Calculated properties

formula	space group	case	theory	remark	result
molybdenite (molybdenum disulfide)	P6₃/mmc	point defect K_{Mo}, with the pure elements as reservoirs	HSE06	not converged with the cell's size; a hybrid suits this metal reservoir poorly; not checked against measurements	ΔE_f(q = 0) with the Fermi energy at the VBM 8.13 eV; ΔE_f(q = -1) with the Fermi energy at the VBM 8.41 eV
tetragonal niobium arsenide (NbAs)	I4₁md	suspended (001)-oriented film, 1.77 nm in thickness,, 12 atomic layers, unlike faces with the top one Nb-terminated, with 8.3 H atoms/nm² adsorbed in an ordered layer on the top face	r2SCAN	magnetic here, unlike the bulk, perhaps spuriously	optimized spacing between layers 1 and 2, counted from the top surface 0.919 Å; optimized spacing between layers 2 and 3, counted from the top surface 1.973 Å; optimized spacing between layers 3 and 4, counted from the top surface 0.982 Å
gas-phase ion-pair formation e⁻ + SnCpMe3 → SnCpMe2⁺ + CH3⁻ + e⁻	-	-	ωB97M-V//ωB97X-D3(BJ)	not checked against measurements	thermochemical onset at 0 K 8.78 eV
Σ51 (551)[1-10] symmetric tilt grain boundary in diamond-cubic Si	-	-	r2SCAN	not checked against measurements	σ_GB (grain boundary energy) 0.501 J/m2; excess volume per unit area 0.01 Å